DFT results

Nb2HfC3 (space group #164)
functional: r²SCAN
modulus of elasticity in shear: 212 GPa
Young modulus: 512 GPa

Ir2LaB2 (space group #70)
functional: r²SCAN
modulus of elasticity in shear: 60 GPa
Young modulus: 163 GPa

Re2MoTa (space group #225)
functional: r²SCAN
modulus of elasticity in shear: 148 GPa
Young modulus: 384 GPa

Ti3Mn4Ge5O20 (space group #2)
functional: r²SCAN+U
modulus of elasticity in shear: 62 GPa
Young modulus: 162 GPa

ordered Mg0.2Zn0.8S (space group #82)
functional: r²SCAN
modulus of elasticity in shear: 32 GPa
Young modulus: 83 GPa

FeRh3Ga4 (space group Im-3m)
functional: GGA-PBEsol
modulus of elasticity in shear: 90 GPa
Young modulus: 235 GPa

LiSr2AlSn2 (space group Ibam)
functional: GGA-PBEsol
modulus of elasticity in shear: 25 GPa
Young modulus: 62 GPa

NbB2 (space group #166)
functional: r²SCAN
modulus of elasticity in shear: 222 GPa
Young modulus: 525 GPa
measured: NbB2 (P6/mmm): Young's modulus 630 GPa

ordered BiTe0.5Se0.5 (space group #166)
functional: r²SCAN+rVV10
modulus of elasticity in shear: 13 GPa
Young modulus: 36 GPa

Fe2Ga3N5 (space group Imm2)
functional: r²SCAN
modulus of elasticity in shear: 86 GPa
Young modulus: 223 GPa

Al2ZnPd2Ni (space group #26)
functional: r²SCAN
modulus of elasticity in shear: 57 GPa
Young modulus: 154 GPa

Bi2Ni (space group #225)
functional: r²SCAN+rVV10
modulus of elasticity in shear: 19 GPa
Young modulus: 52 GPa

GaSc (space group #221)
functional: r²SCAN+rVV10
modulus of elasticity in shear: 37 GPa
Young modulus: 97 GPa

ZnCN2 (space group #36)
functional: r²SCAN
modulus of elasticity in shear: 22 GPa
Young modulus: 61 GPa

Ag2Pd2Lu (space group #65)
functional: r²SCAN
modulus of elasticity in shear: 52 GPa
Young modulus: 138 GPa

NaTaWSi4O14 (space group Pc)
functional: r²SCAN
modulus of elasticity in shear: 46 GPa
Young modulus: 111 GPa